| formula | system | method | remark | initial-state EB(defective) − EB(pristine) for C 1s, averaged over 2 atoms 2.6 Å from the defect center [eV] | initial-state C 1s core-level binding energy shift relative to the pristine crystal for an atom 2.7 Å from the defect center [eV] | initial-state C 1s core-level binding energy shift relative to the pristine crystal for an atom 3.4 Å from the defect center [eV] | mean C 1s BE shift vs. defect-free bulk in the initial-state approximation (2 atoms 4.0 Å from the defect centre, lower-valued of 2 groups at this distance) [eV] | average initial-state C 1s core-level shift (CLS, binding-energy scale) from pristine bulk for 2 atoms in the shell 4.0 Å from the defect center, higher in value of the shell's 2 environments [eV] | initial-state C 1s core-level binding energy shift relative to the pristine crystal for an atom 4.6 Å from the defect center [eV] |
|---|---|---|---|---|---|---|---|---|---|
| 4H-SiC | carbon divacancy, 4H, q = 0, C site (4 × Si at 1.89 Å) | r2SCAN | such values missed their lab check | -0.03 | 0.17 | 0.34 | 0.16 | 0.34 | 0.13 |